First-principles data

Task: estimate the PET-OMat-S (machine-learned potential) result for PtSr4 in P2/m (lattice parameters set to Ba4Pt values) (remark: without LO-TO splitting).
Answer: maximum zone-center phonon frequency (no LO-TO splitting) 115 1/cm

Q: What does vdW-DF2 give for TiCaK2S4 in P2/m (remark: without LO-TO splitting)?
A: The maximum zone-center phonon frequency (no LO-TO splitting) is 285 1/cm.

Q: What does r2SCAN give for CdK2Br2Cl2 in C2/m (remark: without LO-TO splitting)?
A: The maximum zone-center phonon frequency (no LO-TO splitting) is 235 1/cm.

Task: estimate the PET-MAD-S 1.6 (machine-learned potential) result for Hg2Cd2STe3 in P3m1 (remark: without LO-TO splitting).
Answer: maximum zone-center phonon frequency (no LO-TO splitting) 251 1/cm